{"compound": "Cd₂S₄Se₃Zn₅", "space_group": "R3m", "method": "PET-OMAD-S (machine-learned potential)", "Voigt–Reuss–Hill shear modulus [GPa]": 25.21, "modulus of elasticity (Hill average) [GPa]": 66.86, "elastic tensor component C11 [GPa]": 96.55, "elastic tensor component C12 [GPa]": 48.32, "elastic tensor component C13 [GPa]": 41.26, "elastic tensor component C33 [GPa]": 123.1}
{"compound": "Hg₄SSe₂Te", "space_group": "Cm", "method": "DFT (PBEsol)", "Voigt–Reuss–Hill shear modulus [GPa]": 13.32, "modulus of elasticity (Hill average) [GPa]": 36.52, "highest phonon frequency at q = 0 for the cell used in the calculation [1/cm]": 241.8, "mixing energy relative to Hg₄SSe₃ and Hg₄STe₃ in the Cm structure [meV/atom]": 7.467, "Poisson's ratio (Voigt–Reuss–Hill average)": 0.371, "aggregate compressional wave velocity VP [km/s]": 2.857}
{"compound": "GaInMo₂O₈", "space_group": "P-3m1", "method": "DFT (PBEsol)", "Voigt–Reuss–Hill shear modulus [GPa]": 21.97, "modulus of elasticity (Hill average) [GPa]": 56.40, "elastic tensor component C11 [GPa]": 115.4, "elastic tensor component C12 [GPa]": 57.09, "elastic tensor component C13 [GPa]": 21.36}
{"compound": "As₄PbRb₄Sn", "space_group": "I222", "method": "PET-OMat-S (machine-learned potential)", "Voigt–Reuss–Hill shear modulus [GPa]": 5.97, "modulus of elasticity (Hill average) [GPa]": 15.90, "highest phonon frequency at q = 0 for the cell used in the calculation [1/cm]": 201.5, "mixing energy relative to Rb₂SnAs₂ and Rb₂PbAs₂ in the Ibam structure [meV/atom]": -1.681, "Poisson's ratio (Voigt–Reuss–Hill average)": 0.332, "aggregate compressional wave velocity VP [km/s]": 2.405}
{"compound": "copper selenophosphate", "space_group": "I-42m", "method": "SevenNet-0 (machine-learned potential)", "Voigt–Reuss–Hill shear modulus [GPa]": 15.09, "modulus of elasticity (Hill average) [GPa]": 41.95, "elastic tensor component C11 [GPa]": 74.86, "elastic tensor component C12 [GPa]": 57.07, "elastic tensor component C13 [GPa]": 56.94, "elastic tensor component C33 [GPa]": 80.01}
{"compound": "GeMgO₄Rb₂", "space_group": "I-4", "method": "SevenNet-l3i5 (machine-learned potential)", "Voigt–Reuss–Hill shear modulus [GPa]": 22.91, "modulus of elasticity (Hill average) [GPa]": 60.24, "elastic tensor component C11 [GPa]": 112.5, "elastic tensor component C12 [GPa]": 24.41, "elastic tensor component C13 [GPa]": 44.13, "elastic tensor component C33 [GPa]": 55.96}
{"compound": "Al₅Ru₃", "space_group": "P4mm", "method": "PET-OMat-S (machine-learned potential)", "Voigt–Reuss–Hill shear modulus [GPa]": 35.29, "modulus of elasticity (Hill average) [GPa]": 96.82, "elastic tensor component C11 [GPa]": 217.7, "elastic tensor component C12 [GPa]": 70.80, "elastic tensor component C13 [GPa]": 97.72, "elastic tensor component C33 [GPa]": 165.8}
{"compound": "N₄NbZr₃", "space_group": "Pm-3m", "method": "PET-OMAD-S (machine-learned potential)", "Voigt–Reuss–Hill shear modulus [GPa]": 127.4, "modulus of elasticity (Hill average) [GPa]": 327.6, "elastic tensor component C11 [GPa]": 547.5, "elastic tensor component C12 [GPa]": 108.8, "elastic tensor component C44 [GPa]": 87.08, "Poisson's ratio (Voigt–Reuss–Hill average)": 0.286}
{"compound": "KO₂Sb", "space_group": "C2/c", "method": "DFT (PBEsol)", "Voigt–Reuss–Hill shear modulus [GPa]": 16.52, "modulus of elasticity (Hill average) [GPa]": 41.78, "Poisson's ratio (Voigt–Reuss–Hill average)": 0.264, "aggregate compressional wave velocity VP [km/s]": 3.458, "shear sound speed (polycrystalline) [km/s]": 1.957}
{"compound": "F₆HfZn", "space_group": "Fm-3m", "method": "DFT (PBEsol)", "Voigt–Reuss–Hill shear modulus [GPa]": 32.73, "modulus of elasticity (Hill average) [GPa]": 87.65, "elastic tensor component C11 [GPa]": 191.8, "elastic tensor component C12 [GPa]": 40.11, "elastic tensor component C44 [GPa]": 17.16}
{"compound": "Cl₆RbScZn", "space_group": "P312", "method": "SevenNet-l3i5+D3(BJ) (machine-learned potential)", "Voigt–Reuss–Hill shear modulus [GPa]": 7.34, "modulus of elasticity (Hill average) [GPa]": 19.60, "elastic tensor component C11 [GPa]": 41.87, "elastic tensor component C12 [GPa]": 21.24, "elastic tensor component C13 [GPa]": 15.39, "elastic tensor component C33 [GPa]": 17.11}
{"compound": "Ag₄Cs₃KO₄", "space_group": "P1", "method": "SevenNet-l3i5 (machine-learned potential)", "Voigt–Reuss–Hill shear modulus [GPa]": 7.21, "modulus of elasticity (Hill average) [GPa]": 19.39, "Poisson's ratio (Voigt–Reuss–Hill average)": 0.345, "aggregate compressional wave velocity VP [km/s]": 2.655, "shear sound speed (polycrystalline) [km/s]": 1.292, "θD from elastic constants [K]": 139.2}
{"compound": "AlAs₂B₂P", "space_group": "Imm2", "method": "PET-OMat-S (machine-learned potential)", "Voigt–Reuss–Hill shear modulus [GPa]": 79.71, "modulus of elasticity (Hill average) [GPa]": 192.0, "Poisson's ratio (Voigt–Reuss–Hill average)": 0.204, "calculated Vickers hardness (empirical relation) [GPa]": 12.04, "aggregate compressional wave velocity VP [km/s]": 7.364, "shear sound speed (polycrystalline) [km/s]": 4.490}
{"compound": "Cd4HgTe5", "space_group": "I-4m2", "method": "PET-OMat-S (machine-learned potential)", "Voigt–Reuss–Hill shear modulus [GPa]": 12.71, "modulus of elasticity (Hill average) [GPa]": 33.85, "elastic tensor component C11 [GPa]": 54.46, "elastic tensor component C12 [GPa]": 17.61, "elastic tensor component C13 [GPa]": 28.65, "elastic tensor component C33 [GPa]": 43.24}
{"compound": "Hg₃Se₂Te₂Zn", "space_group": "Amm2", "method": "PET-OMAD-S (machine-learned potential)", "Voigt–Reuss–Hill shear modulus [GPa]": 14.27, "modulus of elasticity (Hill average) [GPa]": 38.85, "Poisson's ratio (Voigt–Reuss–Hill average)": 0.361, "aggregate compressional wave velocity VP [km/s]": 2.960, "shear sound speed (polycrystalline) [km/s]": 1.380, "θD from elastic constants [K]": 149.0}
{"compound": "BiGaIn₄P₄", "space_group": "Imm2", "method": "PET-MAD-S 1.6 (machine-learned potential)", "Voigt–Reuss–Hill shear modulus [GPa]": 25.13, "modulus of elasticity (Hill average) [GPa]": 66.14, "Poisson's ratio (Voigt–Reuss–Hill average)": 0.316, "aggregate compressional wave velocity VP [km/s]": 4.169, "shear sound speed (polycrystalline) [km/s]": 2.164, "θD from elastic constants [K]": 241.3}
{"compound": "GaGeSb", "space_group": "P-3m1", "method": "PET-OMAD-S (machine-learned potential)", "Voigt–Reuss–Hill shear modulus [GPa]": 25.25, "modulus of elasticity (Hill average) [GPa]": 64.67, "elastic tensor component C11 [GPa]": 85.72, "elastic tensor component C12 [GPa]": 31.67, "elastic tensor component C13 [GPa]": 27.72, "elastic tensor component C33 [GPa]": 96.83}
{"compound": "CaO₆PtRh", "space_group": "P312", "method": "PET-OMat-S (machine-learned potential)", "Voigt–Reuss–Hill shear modulus [GPa]": 39.53, "modulus of elasticity (Hill average) [GPa]": 103.7, "elastic tensor component C11 [GPa]": 191.1, "elastic tensor component C12 [GPa]": 104.4, "elastic tensor component C13 [GPa]": 62.19, "elastic tensor component C33 [GPa]": 85.32}
{"compound": "AuInLiSc", "space_group": "F-43m", "method": "PET-OMat-S (machine-learned potential)", "Voigt–Reuss–Hill shear modulus [GPa]": 45.89, "modulus of elasticity (Hill average) [GPa]": 115.8, "elastic tensor component C11 [GPa]": 112.5, "elastic tensor component C12 [GPa]": 65.20, "elastic tensor component C44 [GPa]": 71.35, "Poisson's ratio (Voigt–Reuss–Hill average)": 0.262}
{"compound": "BiInO₄", "space_group": "Cmmm", "method": "DFT (r2SCAN)", "Voigt–Reuss–Hill shear modulus [GPa]": 65.30, "modulus of elasticity (Hill average) [GPa]": 172.1, "Poisson's ratio (Voigt–Reuss–Hill average)": 0.318, "aggregate compressional wave velocity VP [km/s]": 5.534, "shear sound speed (polycrystalline) [km/s]": 2.860, "θD from elastic constants [K]": 400.9}
{"compound": "GeLi₂SSe₃Sn", "space_group": "Cm", "method": "SevenNet-l3i5 (machine-learned potential)", "Voigt–Reuss–Hill shear modulus [GPa]": 10.46, "modulus of elasticity (Hill average) [GPa]": 26.83, "highest phonon frequency at q = 0 for the cell used in the calculation [1/cm]": 330.8, "Poisson's ratio (Voigt–Reuss–Hill average)": 0.282, "aggregate compressional wave velocity VP [km/s]": 2.962, "shear sound speed (polycrystalline) [km/s]": 1.632}
{"compound": "Rb4HgSb2", "space_group": "R-3m", "method": "PET-OMAD-S+D3(BJ) (machine-learned potential)", "Voigt–Reuss–Hill shear modulus [GPa]": 7.33, "modulus of elasticity (Hill average) [GPa]": 18.87, "elastic tensor component C11 [GPa]": 25.27, "elastic tensor component C12 [GPa]": 12.11, "elastic tensor component C13 [GPa]": 6.11, "elastic tensor component C33 [GPa]": 34.09}
{"compound": "CsI₆ScSr", "space_group": "P312", "method": "DFT (PBEsol)", "Voigt–Reuss–Hill shear modulus [GPa]": 2.53, "modulus of elasticity (Hill average) [GPa]": 6.90, "elastic tensor component C11 [GPa]": 15.70, "elastic tensor component C12 [GPa]": 10.45, "elastic tensor component C13 [GPa]": 7.31}
{"compound": "C₂InSc₄Sn", "space_group": "P-6m2", "method": "SevenNet-l3i5 (machine-learned potential)", "Voigt–Reuss–Hill shear modulus [GPa]": 48.05, "modulus of elasticity (Hill average) [GPa]": 121.8, "elastic tensor component C11 [GPa]": 158.4, "elastic tensor component C12 [GPa]": 61.88, "elastic tensor component C13 [GPa]": 55.30, "elastic tensor component C33 [GPa]": 130.6}
{"compound": "Cd₃STe₄Zn₂", "space_group": "R3m", "method": "Stillinger-Weber (force field)", "Voigt–Reuss–Hill shear modulus [GPa]": 22.70, "modulus of elasticity (Hill average) [GPa]": 59.14, "elastic tensor component C11 [GPa]": 82.14, "elastic tensor component C12 [GPa]": 34.38, "elastic tensor component C13 [GPa]": 32.60, "elastic tensor component C33 [GPa]": 86.62}
{"compound": "TlHgInCl6", "space_group": "P312", "method": "PET-MAD-S 1.6 (machine-learned potential)", "Voigt–Reuss–Hill shear modulus [GPa]": 4.55, "modulus of elasticity (Hill average) [GPa]": 12.54, "elastic tensor component C11 [GPa]": 33.76, "elastic tensor component C12 [GPa]": 22.26, "elastic tensor component C13 [GPa]": 12.95, "elastic tensor component C33 [GPa]": 14.67}
{"compound": "AlGaIn₂Te₄", "space_group": "P1", "method": "DFT (PBEsol)", "Voigt–Reuss–Hill shear modulus [GPa]": 15.34, "modulus of elasticity (Hill average) [GPa]": 37.63, "Poisson's ratio (Voigt–Reuss–Hill average)": 0.226, "aggregate compressional wave velocity VP [km/s]": 2.725, "shear sound speed (polycrystalline) [km/s]": 1.621}
{"compound": "YInGaAlP4", "space_group": "Pm", "method": "PET-OMAD-S (machine-learned potential)", "remark": "doubtful: the cell is unstable against strain in DFT", "Voigt–Reuss–Hill shear modulus [GPa]": 12.01, "modulus of elasticity (Hill average) [GPa]": 34.05, "Poisson's ratio (Voigt–Reuss–Hill average)": 0.417, "aggregate compressional wave velocity VP [km/s]": 4.787, "shear sound speed (polycrystalline) [km/s]": 1.803, "θD from elastic constants [K]": 211.6}
{"compound": "LiPdRhZn", "space_group": "F-43m", "method": "PET-OMAD-S (machine-learned potential)", "Voigt–Reuss–Hill shear modulus [GPa]": 51.67, "modulus of elasticity (Hill average) [GPa]": 137.8, "elastic tensor component C11 [GPa]": 175.3, "elastic tensor component C12 [GPa]": 118.9, "elastic tensor component C44 [GPa]": 77.44, "Poisson's ratio (Voigt–Reuss–Hill average)": 0.333}
{"compound": "AsKLiNa", "space_group": "R3m", "method": "DFT (PBEsol)", "Voigt–Reuss–Hill shear modulus [GPa]": 11.23, "modulus of elasticity (Hill average) [GPa]": 27.46, "elastic tensor component C11 [GPa]": 48.64, "elastic tensor component C12 [GPa]": 10.55, "elastic tensor component C13 [GPa]": 5.17, "elastic tensor component C33 [GPa]": 22.07}
{"compound": "Al₇NP₆", "space_group": "I-4m2", "method": "PET-OMAD-S (machine-learned potential)", "Voigt–Reuss–Hill shear modulus [GPa]": 45.45, "modulus of elasticity (Hill average) [GPa]": 117.0, "elastic tensor component C11 [GPa]": 161.1, "elastic tensor component C12 [GPa]": 49.36, "elastic tensor component C13 [GPa]": 72.11, "elastic tensor component C33 [GPa]": 117.7}
{"compound": "ordered Mg₁.₅Cd₀.₅Cu", "space_group": "P4/mmm", "method": "PET-OMAD-S (machine-learned potential)", "Voigt–Reuss–Hill shear modulus [GPa]": 29.33, "modulus of elasticity (Hill average) [GPa]": 75.80, "elastic tensor component C11 [GPa]": 84.31, "elastic tensor component C12 [GPa]": 48.88, "elastic tensor component C13 [GPa]": 53.58, "elastic tensor component C33 [GPa]": 68.52}